Calculated properties

r²SCAN run on rhombohedral ordered WSe1.5S0.5(10-17) slab (R3m) (remark: may be polar) finished: specific surface energy = 0.61 J/m²
r2SCAN+U run on Ba4Ni4MoO3(PO4)(P2O7)3 (P1) finished: theoretical density = 4.44 g/cm3, formation energy ΔEcp relative to the most competing phases = 50 meV per atom
LDA run on cubic Hf6Pd16Ge7 (Fm-3m) finished: E_f = -0.72 eV atom⁻¹
r2SCANh run on trigonal Cs8PbSn7I8O48 (P312) finished: mean atomic volume = 18.4 Å^3/atom
r2SCAN+rVV10 run on orthorhombic ZnInO(PO4) (Pnnm) finished: E_f = -2.06 eV atom⁻¹
r²SCAN run on CuV(PO4)2 (P21/m) (remark: the magnetic order is undecided) finished: maximum local magnetic moment = 0.82 μB, μ_0M_s = 0.00 T, FM stabilisation energy against the most favourable competing order = -9 meV per magnetic atom
r²SCAN run on tetragonal YPd2 (I4/mmm) finished: E_f = -0.86 eV atom⁻¹
r2SCAN+rVV10 run on rhombohedral CdSn4Te5 (R-3m) finished: mean atomic volume = 30.9 Å^3/atom